Calculated properties

Calculations on Fddd Ag2SO4(001) on P63mc InN(10-10) with r2SCAN+rVV10 with HSE06 band edges yield a valence offset (film less substrate) of -0.13 eV and a conduction offset (film less substrate) of 2.35 eV. Calculations on Al(111) on ZrO2(100) (polar orthorhombic hafnia structure) with r2SCAN+rVV10 yield a spacing of 1.76 Å. With r²SCAN, we obtain for the Hf3Si2/Si(111) interface, with segregated F an interface energy of 0.00 J/m². Calculations on a ZrN(100) contact to single-layer GaSe with r2SCAN+rVV10 with HSE06 band edges (remark: the sheet didn't stay whole; this method failed a lab check: a barrier's change between two contacts, against spectra) yield an electron barrier of 0.48 eV and a hole barrier of 2.508 eV. Calculations on P-3m1 PdTe2(0001) on R-3c LaAlO3(0001) with r2SCAN+rVV10 (remark: this method failed a lab check: work of separation) yield a work of separation of 0.35 J/m². Calculations on I4/mmm Mn3Ga(112) on Pnma FeB(001) with r2SCAN+rVV10 yield a work of separation of 3.69 J/m², a shortest distance across of 2.04 Å and a contact potential of -0.03 eV. With r2SCAN+rVV10, we obtain for ZrSe2(0001) [P-3m1]/CsHgF3(100) [Pm-3m] a work of separation of 0.45 J/m², a shortest distance across of 2.73 Å and an interface dipole of -0.67 eV. Calculations on Fe3Al(111) [Fm-3m]/Cs2ZrCl6(111) [Fm-3m] with r2SCAN+rVV10 (remark: this method failed a lab check: work of separation) yield a work of separation of 0.59 J/m². Calculations on BaTiO3(010) [Amm2]/TlCl(100) [Pm-3m] with r2SCAN+rVV10 yield a work of separation of 0.24 J/m², a shortest distance across of 2.80 Å and an interface dipole of 0.03 eV. With r2SCAN+rVV10, we obtain for RbHgF3(100) [Pm-3m]/Ba2SnO4(001) [I4/mmm] a work of separation of 1.19 J/m², a shortest distance across of 2.17 Å and an interface dipole of 1.54 eV. With r2SCAN+rVV10, we obtain for Cu(111) on Ca-ended CaSnO3(010) (orthorhombic perovskite structure) a spacing of 2.26 Å. Calculations on P63/mmc Ti3AlC2(0001) on Pnma GdAlO3(110) with r2SCAN+rVV10 with HSE06 band edges (remark: this method failed a lab check: a barrier's change between two metals on one substrate; 4f levels left out) yield an electron barrier of 2.74 eV and a hole barrier of 4.10 eV. Calculations on the junction between GaP and AlPSb (12.5% Sb) grown on GaP(001) with HSE06+SOC yield an electron barrier from the first layer into the second of -0.651 eV, a hole barrier from the first layer into the second of -0.042 eV, a calculated first layer's gap of 2.218 eV and a calculated second layer's gap of 1.525 eV. With r2SCAN with HSE06 band edges, we obtain for the Gd5Si3/GaN(0001) interface (remark: this method failed its lab check; 4f levels left out) an electron barrier of -0.28 eV and a hole barrier of 3.43 eV. Calculations on LaTe(100) [Fm-3m]/LaAlO3(11-20) [R-3c] with r2SCAN+rVV10 yield a shortest distance across of 2.35 Å and an interface dipole of -0.02 eV. Calculations on the interface between HfO2 and SiGe with dielectric-dependent PBE0 (remark: a learned potential made the glass; this method failed its lab check) yield a calculated insulator gap of 6.233 eV.